Calculated properties

amorphous gallium-zinc oxide (1:2 Ga:Zn), O atom (bonded to 2 Ga and 1 Zn; 3.54 Å from the defect) at an O vacancy (charge +2; the missing O was bonded to 4 Zn; nearest metals Zn at 1.9 Å, Zn at 2.1 Å, Zn at 2.4 Å, Zn at 3.0 Å and Zn at 3.3 Å) by r2SCAN (remark: not checked against measurements; a learned potential made the glass; without the cell's charged background, about 0.2 eV higher per unit of positive charge; with the core hole its sign may differ) => initial-state contribution to the O 1s binding energy shift from the average over O atoms in the defect-free film -0.02 eV, O 1s BE shift (initial state only, same atom, defective minus pristine) -0.05 eV
Sc–N bond breaking in Sc(OH)2(H2O)-NHSc(OH)2(H2O) (ScN model cluster) by H2O2(aq) with its O–O bond retained, with 3 extra explicit water molecules and 1 M etchant, route where the new group first attaches to the metal by LC-ωPBE-D3(BJ)/SMD//B3LYP-D4 (remark: this method missed its lab check; the change with temperature is unreliable; the metal has fewer neighbors than in many solids, so may react far more easily than its film; the metal may hold too few waters; ωB97M-V's barriers on metals are below measured ones; forms with a further bridge, which can be much lower, were left out) => log10(k_Eyring/s⁻¹) per bond at 80 °C with 1 mol/L etchant 4.5
Si vacancy near the amorphous SiO2/amorphous InGaZnO4 interface, at a depth of 1.8 Å in amorphous SiO2 from interface 1 by HSE06 (remark: one site in one model; a metastable level; includes a wider rearrangement of the stack; this method missed its lab check) => thermodynamic charge-state transition energy (0/-1) measured from the valence band top of amorphous InGaZnO4 2.27 eV
(In, Ta) co-doped BaTiO3 perovskite (1 In and 1 Ta on Ti sites per 8 f.u.), energetically most favorable arrangement found, stress-free monoclinic cell (Cm) by r2SCAN+rVV10 (remark: not checked against measurements) => average bond length at the In sites 2.139 Å, minimum bond length around In 2.134 Å, In effective coordination number 6, largest indium shift from the ideal position 0.04 Å, largest oxygen shift from the ideal position 0.14 Å
gaseous MnCp(CO)(PH3), name: carbonyl(cyclopentadienyl)(phosphine)manganese by G0W0@ωB97X-D3(BJ)//ωB97X-D3(BJ) (remark: not checked against measurements; a ground state's spin is unsure) => EB of occupied level 13 (numbered from the HOMO, degenerate levels grouped) 13.0 eV, EB of occupied level 14 (numbered from the HOMO, degenerate levels grouped) 13.7 eV, EB of occupied level 15 (numbered from the HOMO, degenerate levels grouped) 14.2 eV, EB of occupied level 16 (numbered from the HOMO, degenerate levels grouped) 14.2 eV, EB of occupied level 17 (numbered from the HOMO, degenerate levels grouped) 14.2 eV, EB of occupied level 18 (numbered from the HOMO, degenerate levels grouped) 14.3 eV
gas-phase ion-pair formation e⁻ + AsCl2(hmds) → AsCl2⁻ + hmds⁺ (rearranged) + e⁻, hmds: bis(trimethylsilyl)amido by B2GP-PLYP-D3(BJ)//ωB97X-D3(BJ) (remark: not checked against measurements; a ground state's spin is unsure) => thermochemical threshold Eth(0 K) 7.16 eV
HCl(ads) + O(ads) → OH(ads) + Cl(ads) on Al/Rh-terminated RhAl(110) by RPBE//rev-vdW-DF2 (remark: no saddle, as the path falls straight to the products; the top lies below the separated reactants or products) => proposed-path barrier height with the reactants adsorbed far apart as the zero of energy -0.15 eV
first-order saddle point for N diffusion into the stepped Ir(211) surface, 9.6 N nm⁻² adsorbed layer with 7 atoms per cell, most weakly bound atom, between its lowest-energy site at depth 0 to 2.15 Å and that at depth 2.15 to 4.3 Å, other atoms of the layer left on the surface by rev-vdW-DF2 => signed vertical distance of N above the clean slab's top atoms -1.96 Å, N–Ir nearest-neighbour distance 1.85 Å, distance from N to its nearest N neighbor in the adlayer 3.59 Å, q_Bader(N) -0.72 e
α-quartz SiO2, tin-on-silicon substitution paired with an aluminum-on-silicon substitution, overall spin moment 0 μB when the defect charge is -1, 1 μB when it is -2 by DD-r2SCAN (remark: the same atoms are lower as another defect; the pair isn't bound at some charges; such barriers missed their lab check, and real ones can be far lower) => classical electron capture barrier at charge -1 from the configuration coordinate diagram 0.06 eV, activation barrier for capture of an electron at charge -1, Marcus model 0.04 eV
gaseous InCp, name: (cyclopentadienyl)indium by G0W0@ωB97X-D3(BJ)//ωB97X-D3(BJ) (remark: not checked against measurements) => EB of occupied level 8 (numbered from the HOMO, degenerate levels grouped) 22.2 eV, EB of occupied level 9 (numbered from the HOMO, degenerate levels grouped) 23.6 eV, EB of occupied level 10 (numbered from the HOMO, degenerate levels grouped) 23.6 eV, EB of occupied level 11 (numbered from the HOMO, degenerate levels grouped) 26.7 eV
bilayer of GaSe-type In2SeTe (Se-In-In-Te from the bottom) in AbbA CbbC stacking, atomic planes listed from the bottom, A/B/C for anions and a/b/c for cations by rev-vdW-DF2 (remark: not checked against measurements) => VB edge position relative to E_vac on the upper side -5.249 eV, CBM energy referenced to the top-surface vacuum level -4.567 eV
a-Zn2SiO4, reaction Si-O + NH3 → Si-NH2 + H-O of one molecule with one Si-O bond, bond with min. ETS among those tested by rev-vdW-DF2 on r2SCAN+rVV10 geometries (remark: barely checked against measurements; a learned potential made the glass; probably about 0.2 eV too low, to judge by coupled cluster on molecules; the search is unsure in glasses with a metal; includes the molecule's move from another atom, where it may react more easily) => activation energy relative to the molecule's lowest-energy state next to the bond 1.06 eV
reaction AlI3* → AlI2* + I* on Al/Sc-terminated Al3Sc(111) precovered with 2.5 (MeCp) per nm², A = 2.03 nm² by optB88-vdW//rev-vdW-DF2 (remark: the same calculation in rev-vdW-DF2 missed its lab check on clean surfaces' barriers; the surface itself rearranges; may include a further rebuilding of the surface) => apparent activation barrier, referenced to the gas-phase reactant -1.59 eV
the aqueous cleavage of the Si-O bond of Si(OH)3-OAs(OH)2 (a cluster model of arsenic-doped oxide) by H2PO4⁻, 3 further explicit waters, etchant at 1 mol/L, associative path by PBE0-D3(BJ)/SMD//B3LYP-D4 (remark: this method missed its lab check) => largest free energy barrier at 25 °C measured from the reactants or any preceding minimum 55.1 kJ/mol, log10(k_Eyring/s⁻¹) per bond at 25 °C with 1 mol/L etchant 3.1
beta-Ga2O3 (space group C2/m), strontium-on-gallium substitution, at the Ga site with 6 O neighbors (average distance 2.00 Å), spin moment 1 μB in the 0 charge state and 0 μB in the -1 charge state by r2SCAN (remark: the same atoms are lower as another defect; the host also self-traps holes; from an extrapolated curve; such barriers missed their lab check, and real ones can be far lower) => classical activation energy for hole capture at charge -1, from the CC diagram 0.04 eV, Marcus-theory energy barrier to hole capture, initial charge -1 0.09 eV
bare TiN(100), O atom (bonded to S, and to Ti of the surface; one of 2 alike) of intact adsorbed SO2, coverage 0.86 per nm² by r2SCAN on r2SCAN+rVV10 geometries => O Bader charge (ground state) -1.22 e, Bader atomic charge q(O) in the core-hole final state, hole charge counted -0.77 e, Bader electron gain ΔN of the adsorbate in response to core ionization (overestimates the transferred charge) 0.58